Calculated properties

DFT-LDA predicts that Zr_Sr in Al2CuSr in R-3m (1-in-8 replacement) has a substitutional energy of 0.62 eV.
rev-vdW-DF2 gives Ru_Pd in delafossite CoPdO2 in R-3m (1-in-7 replacement) (remark: doubtful: it includes the strain energy of another functional's geometry) a substitutional energy of 0.96 eV.
DFT (PBEsol) predicts that Pd substituting for Ni (next to 4 Co and 8 Ni) in CoNi6Cu in P4/mmm (1 in 24) has a substitutional energy of 0.34 eV.
vdW-DF-C09 predicts that Hf_Nb in NbScMg2O6 in R3 (1-in-4 replacement) (remark: doubtful: it includes the strain energy of another functional's geometry) has a substitutional energy of 0.44 eV.